Computed values

With LDA, we obtain for Ta2Nb4C3N3 in P3m1 an electronic DOS in a window of about ±0.4 eV centered on the Fermi energy of 0.383 states/eV per atom.

Calculations on wurtzite carborundum with AM05 yield a softest optical mode frequency at q = 0 (negative if unstable) of 253.0 cm⁻¹.

Calculations on NbRu2Ti in Fm-3m with LDA (remark: doubtful) yield an electronic DOS in a window of about ±0.2 eV centered on the Fermi energy of 0.894 states/eV per atom.

With PBE, we obtain for In4AlP5 in Imm2 (at 4 GPa) a longest P–neighbour distance in the first coordination sphere of 2.538 Å and a ΔV/V of -5.315 %.